DFT results

Li3PS4 (I-42m, #121), +1.5% biaxial strain in the (110) plane, other dimensions held by PBE+D3(BJ) (remark: doubtful) → mean electron effective mass 1.15 electron masses
indium yttrium nitride (In5YN6) (P31m, #157) by r²SCAN → mean electron effective mass 0.12 electron masses
BaTiO2S (Pm, #6), -2.4% uniaxial strain along [010] by PBE (remark: doubtful) → mean electron effective mass 1.17 electron masses
aluminum nitride (AlN), sheet by PBEsol+D3(BJ) → mean electron effective mass 0.50 electron masses
magnesium zinc fluoride (MgZnF4) (I41/amd, #141), at 2.5 GPa by PBE → mean electron effective mass 0.47 electron masses
Hf3Ti3N4O6 (Cm), +2.4% biaxial strain in the (001) plane by r²SCAN → mean electron effective mass 1.38 electron masses
Ba6SiGeO10 (I-42m) by r²SCAN → mean electron effective mass 0.58 electron masses
cesium lithium indium chloride (Cs2LiInCl6) (P4/mmm, #123), -1.6% biaxial strain in the (001) plane by PBEsol (remark: doubtful: the differences between the cells may be largely numerical noise or rounding) → mean electron effective mass 0.60 electron masses
HfSiC2 (P3m1, #156), +1.5% biaxial strain in the (0001) plane by PBE → mean electron effective mass 0.59 electron masses
HfTiO4 (P21/m) by PBE (remark: doubtful) → mean electron effective mass 2.49 electron masses
KBaI2Br (P4/mmm, #123) by AM05 → mean electron effective mass 0.44 electron masses
Sc2Ge2Se5 (P-3m1, #164) by LDA → mean electron effective mass 0.23 electron masses